Computed values

- CO adsorbed on Si-terminated tetragonal MoSi2(112), 1.24 nm² cell: optB88-vdW//rev-vdW-DF2 (remark: not checked against measurements) integral adsorption energy per adsorbate at 0.8 nm⁻² (negative if bound) -0.75 eV
- gas-phase dissociation SnH2Me → SnHMe + H: r2SCAN-D4//ωB97X-D3(BJ) (remark: not checked against measurements) BDE(0 K) 2.11 eV
- rutile-type TiO2 with 1 Al on the Ti sublattice and 1 Cl on the O sublattice per 8-formula-unit cell, lowest arrangement found, stress-free, space group Cm, the ideal rutile cell's axes a ≤ b, single domain at 0 K and fixed strain: DFT (LDA) (remark: the same calculation in r2SCAN+rVV10 missed its lab check; the cell is polar, so this may be a frozen ferroelectric's response; undoped rutile TiO2 comes out much too soft) mean static relative permittivity 79.1, static k-value in the a direction 71.0, static permittivity εb 71.0, zero-frequency relative permittivity for E ∥ c 95.3
- one F atom replacing one O atom in amorphous In-Ga-Zn oxide (In:Ga:Zn atomic ratio 2:1:3), charge -1, as a fluoride ion, with two electrons trapped near it, with F bonded to In at 2.15 Å, In at 2.22 Å, In at 2.45 Å: DFT (r2SCAN) (remark: a learned potential made the glass; in a larger cell the conduction band may take its electrons) highest harmonic LVM wavenumber of the defect in a rigid host 400 1/cm, net Bader charge of that fluorine atom -0.81 e
- oxygen vacancy near the HfO2/Si(001) interface, 6.6 Å into the amorphous HfO2 from interface 2, the lower (001) face of Si against HfO2, at a site bonded to 3 Hf, Fermi level at the VBM of Si, against O2 molecules: DFT (r2SCAN) (remark: one site in one model; a lower structure may be missing; not checked against measurements) formation energy of the defect with charge q = +2 4.50 eV
- α-cristobalite SiO2 (101) with silanol number αOH = 4.9 nm⁻² (single silanols), Zr atom (bonded to 4 Br, and to 2 O of the surface) of intact adsorbed ZrBr4, coverage 0.61 per nm²: r2SCAN ΔSCF on r2SCAN+rVV10 geometries (remark: its lab check passed, but had no case like this; its calibration, in a metal, may not carry over; less sure for a transition metal in a compound) EB(Zr 3d5/2) (adsorbate-free surface E_vac = 0, calibrated to one experimental line) 188.29 eV
- gas-phase reaction CH3N(CH3)CH2CHNCH3 → HN(CH3)2 + CH3NCCH2: ωB97M-V//PBE0-D3(BJ) in PySCF (remark: not checked against measurements) molar enthalpy of reaction at 298 K 95.6 kJ mol⁻¹
- β-ZrSi, averaged over orientations, single crystal with fully diffuse surfaces: RPBE + a Boltzmann size-effect model (remark: not checked against measurements; its bulk resistivity comes from a calculation that missed its lab check) film resistivity ρ at t = 5 nm, T = 295 K 36.4 μΩ·cm, film resistivity ρ at t = 10 nm, T = 295 K 25.8 μΩ·cm, film resistivity ρ at t = 20 nm, T = 295 K 19.8 μΩ·cm, film resistivity ρ at t = 50 nm, T = 295 K 16.0 μΩ·cm